formula; system; functional; remark; lg of the reactive collision probability at the surface at 400 °C
bare Mo(110) slab; "reaction MoO2Cl2 → MoO2Cl* + Cl* at a full inhibitor layer of (dimethylamino)dimethyl(3,3,3-trifluoropropyl)silane (bound by SiMe2(C2H4CF3)(NMe2) → SiC7H15NF3* + ½ H2; 2.0 per nm²), at a gas pressure of 10 Pa, in a 1.54 nm² simulation cell"; transition-state theory on r2SCAN+rVV10; "not checked against measurements; an upper limit; the inhibitors move aside, over an unknown barrier; with estimated vibrations"; 0.0